DFT results

[DFT (PBEsol)] W (Im-3m), S on W's site at the ⟨100⟩ edge dislocation, Burgers vector ⟨100⟩, line along ⟨011⟩, glide plane (011), one defect per 8.9 Å of line: S nearest-neighbour distance at the dislocation core = 2.40 Å, Löwdin charge on S at the dislocation core = 0.13 e, lowest-energy site to core center distance = 1.6 Å, excess Voronoi volume of the lowest-energy site, evaluated in the undecorated dislocation core = -5.7 %